crystal	symmetry	case	theory	result
Ta3PbS6	P6_3/mcm	-	r2SCAN	density of states within about 0.4 eV of the Fermi energy 0.295 states/eV per atom
Sc2Rh5ZnB2	P4/mbm	Rh_Zn^{×} center, 40-atom supercell	PBEsol	density of states within about 0.4 eV of the Fermi energy 0.477 states/eV per atom
TaRhCo4	F-43m	Cu_Co center, 1 out of 16	AM05	density of states within about 0.4 eV of the Fermi energy 1.351 states/eV per atom; near-EF spin polarization -50.78 %; total spin magnetic moment of the cell 19.92 Bohr magnetons; largest atomic spin magnetic moment 1.298 Bohr magnetons
Ca2Ag2Al3	C2/m	Cd_Ag center, 1 out of 12	vdW-DF-cx	density of states within about 0.4 eV of the Fermi energy 0.484 states/eV per atom
Ir4CuAuZn6	C2/m	-	vdW-DF-C09	density of states within about 0.4 eV of the Fermi energy 0.256 states/eV per atom; mixing energy relative to Ir2AuZn3 and Ir2CuZn3 in the Cmmm structure 5.287 meV/atom
MgAu3Cu	C2/c	Sn_Mg center, 1 out of 6	r2SCAN	density of states within about 0.4 eV of the Fermi energy 0.273 states/eV per atom
LiIrPb2O6	R3	-	PBEsol	density of states within about 0.4 eV of the Fermi energy 0.383 states/eV per atom
NaMoCl6	R-3	Va_Na^{×} center, 32-atom supercell	r2SCAN	density of states within about 0.4 eV of the Fermi energy 0.327 states/eV per atom; near-EF spin polarization 95.17 %; total spin magnetic moment of the cell 3 Bohr magnetons; largest atomic spin magnetic moment 0.794 Bohr magnetons